{"formula": "electron-induced dipolar dissociation of gaseous ZrCl₄(OH₂) into Cl⁻ and ZrCl₃(OH₂)⁺", "xc": "PBE0-D3(BJ)//ωB97X-D3(BJ)", "remark": "not checked against measurements", "0 K thermochemical threshold energy [eV]": 7.59}